crystal	case	method	remark	reactive chemisorption energy, gas-phase reference (negative = exothermic) [eV]
atomic O adsorbed on α-quartz SiO2(0001) with 9.7 geminal silanols per nm²	coverage 0.70 per nm², reacted: O2H (with OH from the surface, on Si)	r²SCAN+rVV10	this method missed its lab check; other products may be lower	-1.57
Hf(MeCp)2Me(OMe) adsorbed on bare W(110)	coverage 0.67 per nm², reacted: split into HfC13H17O (on W) and CH3 (on W), 1 Hf-C bond opened	vdW-DF2	the same calculation in r2SCAN+rVV10 missed its lab check; other products may be lower	-0.99
OH on GaN(0001) with the top Ga atoms 75% NH₂- and 25% NH₃-covered	coverage 0.95 per nm², reacted: OH2 (with H from the surface, unbound)	r²SCAN+rVV10	not checked against measurements; the slab has an unscreened polarization field; other products may be lower	-1.09
MoO2Cl2 adsorbed on amorphous HfO2 with 6.7 F per nm²	coverage 0.84 per nm², reacted: split into MoO2Cl (on Hf and O) and Cl (on Hf), 1 Mo-Cl bond opened	r²SCAN+rVV10	not checked against measurements; one small patch, and a learned potential made the glass; the surface is metastable, as it has a lower form; other products may be lower	-1.67
(2,4-dimethylpentadienyl)(ethylcyclopentadienyl)ruthenium adsorbed on bare θ-TaN(0001), ending in Ta	coverage 1.12 per nm², reacted: split into RuC10H15 (on Ta) and C4H5 (on Ta), 4 Ru-C, 1 C-H and 1 C-C bonds opened and 1 Ru-H bond formed	rev-vdW-DF2	the same calculation in r2SCAN+rVV10 missed its lab check; the surface is metastable, as it has a lower form; other products may be lower	-6.74
HBr adsorbate on a hydroxylated α-Al₂O₃(0001) surface with a bridging OH coverage of 15.3 per nm²	coverage 0.73 per nm², reacted: split into Br (unbound) and H (on O), 1 Br-H bond opened	RPBE-D3//r²SCAN+rVV10	not checked against measurements; other products may be lower	-1.11
SiMe3(OMe) adsorbed on bare RuO2(110)	coverage 0.85 per nm², reacted: split into SiC3H9 (on O) and CH3O (on Ru), 1 Si-O bond opened	r²SCAN+rVV10	this method missed its lab check; the slab's magnetism is unchecked; the slab's magnetism is probably much exaggerated; other products may be lower	-2.37
O2 adsorbed on Ru(0001), with a quarter layer of O in hcp hollows (2×2)	coverage 0.99 per nm², reacted: split into 2 × O (on Ru), 1 O-O bond opened	RPBE	not checked against measurements; other products may be lower	-3.84
XeF₂ adsorbed on silicon (100)-(2×1) terminated with one H per dimer atom	coverage 0.85 per nm², reacted: split into Xe (unbound) and 2 × F (on Si), 2 Xe-F bonds opened	rev-vdW-DF2//r²SCAN+rVV10	not checked against measurements; other products may be lower	-6.13
H₂ on defective single-layer MoS₂ (unsupported), with 1 in 16 S sites of the top S layer vacant	coverage 0.72 per nm², reacted: split into 2 × H (on Mo), 1 H-H bond opened	rev-vdW-DF2//r²SCAN+rVV10	not checked against measurements; other products may be lower	-0.19
clean beta-phase Ga₂O₃(010) substrate after SiH₃(NiPr₂) adsorption	coverage 0.73 per nm², reacted: split into SiC6H16N (on Ga and O) and H (on Ga), 1 Si-H bond opened	rev-vdW-DF2//r²SCAN+rVV10	not checked against measurements; the surface is metastable, as it has a lower form; other products may be lower	-3.21
Hf(OEt)4 adsorbed on Si0.5Ge0.5(100)-(2×1), with one H on each dimer atom	coverage 0.41 per nm², reacted: its Hf on 1 Ge, 1 of its O on 1 Si, inserted into a surface bond, and in the surface 1 Ge-Si bond opened	rev-vdW-DF2//r²SCAN+rVV10	not checked against measurements; one random arrangement of the alloy; counts from the monomer, though the vapour can be largely dimers; other products may be lower	-0.71
TiCl₄ on the unhydroxylated clean wz-ZnO(10-10) surface	coverage 0.75 per nm², reacted: split into TiCl3 (on O and Zn) and Cl (on Zn), 1 Ti-Cl bond opened	HSE06-D3//r²SCAN+rVV10	not checked against measurements; other products may be lower	-3.68
NF3 adsorbed on bare TiN(111), ending in Ti	coverage 1.08 per nm², reacted: split into N (on Ti) and 3 × F (on Ti), 3 F-N bonds opened	r²SCAN+rVV10	this method missed its lab check; the slab's magnetism is unchecked; the slab's magnetism is probably much exaggerated; other products may be lower	-17.80
Rh(111) with adsorbed SiH₃Cl and no other surface species or termination layer	coverage 1.01 per nm², reacted: split into SiCl (on Rh) and 3 × H (on Rh), 3 Si-H bonds opened	RPBE	the same calculation in r2SCAN+rVV10 missed its lab check	-2.91
HBr adsorbed on hydroxylated hexagonal La2O3(0001), with 10.0 OH per nm²	coverage 0.83 per nm², reacted: split into Br (on La) and H (on O), 1 Br-H bond opened	RPBE-D3//r²SCAN+rVV10	not checked against measurements; one of several forms of this termination; the surface is metastable, as it has a lower form; other products may be lower	-2.21